Computed values

[r²SCAN+D3(BJ)] Ga2O7Si2 (C2/m, no. 12) (remark: without LO-TO splitting): highest phonon wavenumber at q = 0 (without LO–TO splitting) = 1243 cm-1
[r2SCAN meta-GGA] InNTi3 (Pmmm, no. 47): ρ(300 K) = 53 μΩ cm